Calculated properties

Compound & Symmetry & Case & Theory & Result & experiment \\
\hline
RuMoTi2 & P4/mmm, #123 & - & DFT (PBEsol) & density of electronic states g(E) within roughly 0.2 eV on either side of the Fermi level 0.782 states/eV per atom; Fermi velocity averaged over the Fermi surface 4.883 10⁵ m/s; G_VRH 82.20 GPa; Young's modulus (Voigt–Reuss–Hill average) 218.0 GPa; elastic stiffness constant C11 341.5 GPa; elastic stiffness constant C12 157.5 GPa & - \\
AlTi2N & P6_3/mmc, #194 & at 15 GPa & r2SCAN meta-GGA & density of electronic states g(E) within roughly 0.2 eV on either side of the Fermi level 0.418 states/eV per atom & - \\
titanium(III) nitride & - & at 4.5 GPa & DFT (PBE) & density of electronic states g(E) within roughly 0.2 eV on either side of the Fermi level 0.400 states/eV per atom; Fermi velocity averaged over the Fermi surface 7.346 10⁵ m/s; directionally averaged bare plasma frequency 7.972 eV; ρ × λ (directional average) 5.904 10⁻¹⁶ Ω m² & TiN (Fm-3m) at ambient pressure: plasma energy = 7 eV \\
AlCu & P3m1, #156 & - & optB86b-vdW & density of electronic states g(E) within roughly 0.2 eV on either side of the Fermi level 0.288 states/eV per atom; Fermi velocity averaged over the Fermi surface 8.095 10⁵ m/s & - \\
blue gold (In2Au) & - & (001) biaxial strain, ε = +0.8% & r2SCAN meta-GGA & density of electronic states g(E) within roughly 0.2 eV on either side of the Fermi level 0.332 states/eV per atom; Fermi velocity averaged over the Fermi surface 12.06 10⁵ m/s; total energy per atom referenced to zero strain 0.199 meV per atom; mean in-plane stress (negative in compression) 0.454 GPa & - \\
SrCd2Si2 & I4/mmm & on the lattice of SrCd2Ge2 & DFT-LDA & density of electronic states g(E) within roughly 0.2 eV on either side of the Fermi level 0.419 states/eV per atom & - \\
C54-titanium disilicide & - & (001) biaxial strain, ε = +1% & PW91 & density of electronic states g(E) within roughly 0.2 eV on either side of the Fermi level 0.364 states/eV per atom & - \\
Mo3Nb & Cmmm, #65 & - & r2SCAN meta-GGA & density of electronic states g(E) within roughly 0.2 eV on either side of the Fermi level 0.470 states/eV per atom; Fermi velocity averaged over the Fermi surface 7.307 10⁵ m/s; G_VRH 107.1 GPa; Young's modulus (Voigt–Reuss–Hill average) 280.7 GPa; directionally averaged bare plasma frequency 7.453 eV; ρ × λ (directional average) 7.819 10⁻¹⁶ Ω m² & - \\
L12 InPt3 & - & - & DFT (PBE) & density of electronic states g(E) within roughly 0.2 eV on either side of the Fermi level 0.794 states/eV per atom; Fermi velocity averaged over the Fermi surface 3.798 10⁵ m/s & - \\
TiZrC2 & I41/amd & - & WC & density of electronic states g(E) within roughly 0.2 eV on either side of the Fermi level 0.151 states/eV per atom & - \\
Rh & Fm-3m & at 20 GPa & WC & density of electronic states g(E) within roughly 0.2 eV on either side of the Fermi level 1.145 states/eV per atom; Fermi velocity averaged over the Fermi surface 6.725 10⁵ m/s & - \\
Al & I41/amd & - & DFT (PBEsol) & density of electronic states g(E) within roughly 0.2 eV on either side of the Fermi level 0.494 states/eV per atom; Fermi velocity averaged over the Fermi surface 13.81 10⁵ m/s & - \\
BP & P63/mmc & - & PBE+D3 & density of electronic states g(E) within roughly 0.2 eV on either side of the Fermi level 0.265 states/eV per atom; Fermi velocity averaged over the Fermi surface 10.48 10⁵ m/s; total energy per atom referenced to the zinc-blende (B3) structure 1175 meV per atom & - \\
InCu2Sn & P-6m2 & on the lattice of AgCu2Sn & DFT (PBEsol) & density of electronic states g(E) within roughly 0.2 eV on either side of the Fermi level 0.344 states/eV per atom; Fermi velocity averaged over the Fermi surface 10.88 10⁵ m/s; directionally averaged bare plasma frequency 8.268 eV; ω_p (basal plane) 8.646 eV; bare c-axis plasma frequency ω_p,c 7.455 eV; ρ × λ (directional average) 8.484 10⁻¹⁶ Ω m² & - \\
CsCl-type ruthenium monoaluminide & - & at 3 GPa & DFT (PBE) & density of electronic states g(E) within roughly 0.2 eV on either side of the Fermi level 0.801 states/eV per atom; Fermi velocity averaged over the Fermi surface 5.497 10⁵ m/s & - \\
Ga2Li & Fm-3m, #225 & - & DFT (PBE) & density of electronic states g(E) within roughly 0.2 eV on either side of the Fermi level 0.389 states/eV per atom; Fermi velocity averaged over the Fermi surface 11.60 10⁵ m/s; G_VRH 7.13 GPa; Young's modulus (Voigt–Reuss–Hill average) 20.04 GPa; elastic stiffness constant C11 42.25 GPa; elastic stiffness constant C12 31.95 GPa & - \\